DFT results

gas-phase protolysis Pt(CH3)3Cp + HCl → Pt(CH3)2CpCl + CH4 by ωB97X-D3(BJ) -> entropy change at 298 K and 1 bar from the separated reactants to the singlet activated complex of step 2 of 2 -155.9 J/(mol K), change in zero-point energy from the free reactants to the transition state of step 2 of 2 on the singlet surface 10.9 kJ/mol
gas-phase abstraction from Ta(CH3)3Cl2 by SiH3 to form Ta(CH3)3Cl and SiH3Cl by ωB97X-D3(BJ) -> transition-state entropy at 298 K and 1 bar (relative to the separated reactants, doublet path) -150.0 J/(mol K), zero-point contribution to the transition-state enthalpy (relative to the separated reactants, doublet path) 10.5 kJ/mol
gas-phase silylation Ir(Me-amd)(CO)2 + SiH4 → Ir(SiH3)(CO)2 + HMe-amd, HMe-amd: N,N'-dimethylacetamidine, Me-amd: N,N'-dimethylacetamidinate by ωB97X-D3(BJ) -> entropy change at 298 K and 1 bar from the separated reactants to the singlet activated complex of step 1 of 2 -149.5 J/(mol K), change in zero-point energy from the free reactants to the transition state of step 1 of 2 on the singlet surface 4.0 kJ/mol
ligand redistribution WF6(g) + AlH3(g) → WHF5(g) + AlH2F(g) by ωB97X-D3(BJ) -> entropy change at 298 K and 1 bar from the separated reactants to the singlet activated complex of step 1 of 2 -121.1 J/(mol K), change in zero-point energy from the free reactants to the transition state of step 1 of 2 on the singlet surface 7.9 kJ/mol
ligand redistribution Ni(CH2CHCH2)2(g) + AlCl3(g) → Ni(CH2CHCH2)Cl(g) + Al(CH2CHCH2)Cl2(g) by ωB97X-D3(BJ) -> entropy change at 298 K and 1 bar from the separated reactants to the singlet activated complex of step 1 of 2 -169.9 J/(mol K), change in zero-point energy from the free reactants to the transition state of step 1 of 2 on the singlet surface 4.0 kJ/mol
ligand redistribution MoOCl4(g) + Al(CH3)3(g) → MoO(CH3)Cl3(g) + Al(CH3)2Cl(g) by ωB97X-D3(BJ) -> entropy change at 298 K and 1 bar from the separated reactants to the singlet activated complex of step 1 of 2 -191.8 J/(mol K), change in zero-point energy from the free reactants to the transition state of step 1 of 2 on the singlet surface 8.4 kJ/mol
gas-phase reaction MoO2Br2 + Si(OCH3)(OSiH3)3 → MoO(OSi(OSiH3)3)(CH3O)Br2, second reactant: a molecular model of a methoxy group; surface modeled: silica by ωB97X-D3(BJ) -> transition-state entropy at 298 K and 1 bar (relative to the separated reactants, singlet path) -238.6 J/(mol K), zero-point contribution to the transition-state enthalpy (relative to the separated reactants, singlet path) 6.2 kJ/mol
the gas-phase protolysis Mo(CH2CHCH2)Cp(CO)2 + HI → Mo(CH2CHCH2)I(CO)2 + CpH by ωB97X-D3(BJ) -> transition-state entropy at 298 K and 1 bar (relative to the separated reactants, singlet path) -149.1 J/(mol K), zero-point contribution to the transition-state enthalpy (relative to the separated reactants, singlet path) 2.0 kJ/mol
gas-phase ligand exchange Ir(EtCp)(chd) + Al(CH3)3 → Ir(CH3)(chd) + Al(EtCp)(CH3)2, chd: 1,3-cyclohexadiene by ωB97X-D3(BJ) -> entropy change at 298 K and 1 bar from the separated reactants to the singlet activated complex of step 2 of 2 -214.9 J/(mol K), change in zero-point energy from the free reactants to the transition state of step 2 of 2 on the singlet surface 11.5 kJ/mol
gas-phase ligand exchange MoH2Cp2 + AlH3 → MoH3Cp + AlH2Cp by ωB97X-D3(BJ) -> entropy change at 298 K and 1 bar from the separated reactants to the singlet activated complex of step 1 of 2 -142.8 J/(mol K), change in zero-point energy from the free reactants to the transition state of step 1 of 2 on the singlet surface 5.0 kJ/mol
gas-phase reaction Ru(C2H5)Cp(CO)2 + cyclo[CH2SiH2CH2SiH2] → Ru(CH2SiH2CH2SiH2CH2CH3)Cp(CO)2, second reactant: a molecular model of a carbosilane ring of two Si; surface modeled: a low-k organosilicate by ωB97X-D3(BJ) -> entropy change at 298 K and 1 bar from the separated reactants to the singlet activated complex of step 2 of 2 -194.8 J/(mol K), change in zero-point energy from the free reactants to the transition state of step 2 of 2 on the singlet surface 3.8 kJ/mol
the gas-phase protolysis Ru(EtCp)(dmpd) + HCl → Ru(EtCp)Cl + Hdmpd, Hdmpd: 2,4-dimethyl-1,3-pentadiene, dmpd: 2,4-dimethylpentadienyl by ωB97X-D3(BJ) -> entropy change at 298 K and 1 bar from the separated reactants to the singlet activated complex of step 2 of 2 -148.2 J/(mol K), change in zero-point energy from the free reactants to the transition state of step 2 of 2 on the singlet surface 12.1 kJ/mol